Calculated properties

1. SrCaGe in P31m, Sr-site Ba, 1 out of 9: r2SCAN substitution energy 0.11 eV
2. fcc Fe in Fm-3m, Cd substituting for Fe, 1 in 27: r2SCAN+rVV10 substitution energy 1.10 eV
3. Co4InO8 in F-43m, (001) surface, 12.2 Å film: HSE06 (remark: doubtful: differences from other cells or methods may come from unequal k-meshes, smearings or other settings) calculated band gap 1.37 eV
4. Sr3Cu4Al2 in C2/m, Sr-site K (15-fold site), 1 out of 9: r2SCAN density of states within about 0.4 eV of the Fermi level 0.476 states/eV per atom
5. TaFePt2 in P4/mmm, neutral Pt-on-Fe antisite defect, 32-atom simulation cell: PBEsol density of states within about 0.4 eV of the Fermi level 0.560 states/eV per atom, spin polarisation near the Fermi level -41.68 %, net spin moment of the cell 5.43 μB, largest spin moment on one atom 1.171 μB
6. AgIn in P6/mmm, neutral In vacancy (site 1 of 2), 36-atom simulation cell: r2SCAN mean outward shift of the defect site's first shell of neighbours -0.027 Å, largest shift of a host atom 0.034 Å
7. Mg4NbRh5 in P4/mmm, (110) surface, 8.8 Å film: r2SCAN density of states within about 0.2 eV of the Fermi level 0.562 states/eV per atom
8. Cs2TiBr5I in I4mm: PET-MAD-S 1.6 (machine-learned potential) (remark: without LO-TO splitting) highest zone-center phonon frequency 244 cm-1
9. TiGa2, slab cut parallel to the (001) plane, ~12 Å thick, outermost Ga replaced by Al: HSE06 work function 4.16 eV
10. Zn6GeO8 in Fm-3m: PBEsol hole mass (harmonic mean over directions) 0.835 m_e, shear modulus (Hill average) 62.04 GPa, Young's modulus (Hill average) 165.4 GPa, elastic constant C11 229.7 GPa, elastic constant C12 133.3 GPa, elastic constant C44 73.44 GPa
11. ordered CdS0.25Se0.75 in C2/m, neutral Se vacancy (site 1 of 2), 32-atom simulation cell: r2SCAN mean outward shift of the defect site's first shell of neighbours 0.178 Å, largest shift of a host atom 0.208 Å
12. Fe5CoAu2N2 in I4/mmm: PBEsol density 11.36 g/cm³, mean distance to the nearest neighbour 2.060 Å, lattice constant a 5.397 Å, lattice constant c 7.632 Å, mean distance from Co to its 2 nearest neighbours 1.879 Å, mean distance from Fe to its 2 nearest neighbours 1.914 Å